First-principles data

1. cubic rhodium aluminide (RhAl) (No. 221), randomly distributed Rh vacancies, defect-to-lattice-site ratio 2.8:100, corresponding to 6% of the rhodium positions: DFT-PBEsol typical distance from Rh to the nearest Rh 2.95 Å, typical distance from Rh to the nearest Al 2.56 Å, typical distance from Al to the nearest Al 2.95 Å